Simulation summary

## magnesium hafnium fluoride (MgHfF6) [Fm-3m, #225]
r²SCAN results
shear modulus: 41 GPa
Young's modulus E: 105 GPa

## Hf3Ni4Ge2Si2 [Immm, #71]
r²SCAN results
shear modulus: 113 GPa
Young's modulus E: 280 GPa

## Mg2RhIn5 [Cmcm]
r²SCAN results
shear modulus: 17 GPa
Young's modulus E: 47 GPa

## titanium nickel arsenide (TiNiAs) [Pnma, #62]
r²SCAN results
shear modulus: 72 GPa
Young's modulus E: 190 GPa

## ordered CdSe0.75S0.25 [Pmm2, #25]
r2SCAN+rVV10 results
shear modulus: 15 GPa
Young's modulus E: 41 GPa

## strontium cobalt chromium oxide (Sr2CoCrO6) [Cm, #8]
r2SCAN+U results
shear modulus: 80 GPa
Young's modulus E: 202 GPa

## intermetallic ZrRhGa [P-62m, #189]
r²SCAN results
shear modulus: 56 GPa
Young's modulus E: 150 GPa

## tantalum aluminum carbide (Ta3Al2C) [P4132, #213]
r²SCAN results
shear modulus: 134 GPa
Young's modulus E: 334 GPa

## Hf5Ge3B [P63/mcm, #193]
r²SCAN results
shear modulus: 102 GPa
Young's modulus E: 249 GPa

## CuCdGaS3 [Cc]
r2SCAN+rVV10 results
shear modulus: 28 GPa
Young's modulus E: 74 GPa

## Pb3(SeO3)2I2 [C2/c, #15]
r²SCAN results
shear modulus: 14 GPa
Young's modulus E: 35 GPa

## tantalum rhodium germanide (Ta2Rh5Ge) [Pbam, #55]
r²SCAN results
shear modulus: 97 GPa
Young's modulus E: 259 GPa

## intermetallic Sr3CdIn6Sn4 [Immm, #71]
r2SCAN+rVV10 results
shear modulus: 6.6 GPa
Young's modulus E: 18.9 GPa

## lithium lanthanum antimonide (LiLaSb) [P4/nmm, #129]
r2SCAN+rVV10 results
shear modulus: 29 GPa
Young's modulus E: 72 GPa

## Er2Ni2Al [Immm]
r²SCAN results
shear modulus: 41 GPa
Young's modulus E: 110 GPa

## ordered LiBr0.5Cl0.5 [R-3m, #166]
r²SCAN results
shear modulus: 20 GPa
Young's modulus E: 50 GPa

## kagome Fe3Sn2
r²SCAN results
shear modulus: 42 GPa
Young's modulus E: 108 GPa

## scandium nickel arsenide (ScNi6As4) [P-6m2, #187]
r²SCAN results
shear modulus: 53 GPa
Young's modulus E: 143 GPa

## AgCuCdSiTe4 [I-4, #82]
r2SCAN+rVV10 results
shear modulus: 19 GPa
Young's modulus E: 50 GPa

## lithium beryllium arsenide (LiBeAs) [P4/nmm, #129]
r2SCAN+rVV10 results
shear modulus: 39 GPa
Young's modulus E: 95 GPa

## lutetium thallium carbide (Lu3TlC2) [P63/mmc, #194]
r²SCAN results
shear modulus: 36 GPa
Young's modulus E: 93 GPa

## Pd6B [C2/c]
GGA-PBEsol results
shear modulus: 45 GPa
Young's modulus E: 125 GPa

## Mn13Fe3 [P4/mmm]
r²SCAN results
shear modulus: 74 GPa
Young's modulus E: 180 GPa

## Ag3PTe4 [Pmn21]
r²SCAN results
shear modulus: 13 GPa
Young's modulus E: 36 GPa

## neodymium titanium tin oxide (Nd4TiSn3O14) [R-3m, #166]
r²SCAN results
shear modulus: 96 GPa
Young's modulus E: 246 GPa

## LiSCN [Pnma]
r²SCAN results
shear modulus: 13 GPa
Young's modulus E: 32 GPa

## molybdenum selenide (Mo9Se11) [P63/m, #176]
r²SCAN results
shear modulus: 16 GPa
Young's modulus E: 43 GPa

## yavapaiite-type BaGe(PO4)2
r2SCAN+rVV10 results
shear modulus: 56 GPa
Young's modulus E: 138 GPa

## Cs2AsCl5 [I4mm, #107]
r2SCAN+rVV10 results
shear modulus: 7 GPa
Young's modulus E: 18 GPa

## intermetallic Pu2Pd2In [P4/mbm, #127]
r²SCAN results
shear modulus: 31 GPa
Young's modulus E: 84 GPa

## Sb2N5F11 [C2/c, #15]
r2SCAN+rVV10 results
shear modulus: 7 GPa
Young's modulus E: 17 GPa

## mercury cadmium vanadium telluride (Hg8Cd3VTe12) [P1, #1]
r2SCAN+rVV10 results
shear modulus: 11 GPa
Young's modulus E: 31 GPa